Formula, Symmetry, Method, Bulk modulus B [GPa]
Sr2ZrSnO6, P4/m, MACE-MPA-0+D3(BJ) (machine-learned potential), 147